{"formula": "reaction SiCl4* → SiCl3* + Cl* on Si-terminated tetragonal MoSi2(112) precovered with 3.6 (Cp) per nm²", "case": "lateral cell area: 1.65 nm²", "xc": "optB88-vdW//rev-vdW-DF2", "remark": "the same calculation in rev-vdW-DF2 missed its lab check on clean surfaces' barriers; the barrier may be too high, as the path starts above the reactants' lowest state; the layer rearranges into a higher form than its reference, and a lower one may exist; the search may have missed a lower arrangement of the layer; the saddle is mainly another motion than the bond's breaking; the clean surface's cell may differ in width", "ΔE_a,app (covered − clean), with gas-phase reference states [eV]": 1.93}
{"formula": "reaction chd* → cyclo[CH2CHCHCHCHCH]* + H* on Ru(0001) precovered with 1.3 dmpd per nm²", "case": "1.59 nm² cell, chd: 1,3-cyclohexadiene, dmpd: 2,4-dimethylpentadienyl", "xc": "optB88-vdW//rev-vdW-DF2", "remark": "the same calculation in rev-vdW-DF2 missed its lab check on clean surfaces' barriers; the clean surface's cell may differ in width", "ΔE_a,app (covered − clean), with gas-phase reference states [eV]": 0.38}